Compound  Symmetry  Case  Functional  Remark  Result
NiSi2  Fm-3m  -1.6% biaxial strain in the (110) plane  LDA  doubtful  εzz (z normal to the (110) plane) 1.665 %
Ba₂ZrHfO₆  #123  at 10 GPa  PBE  -  V/N 14.2 Å^3/atom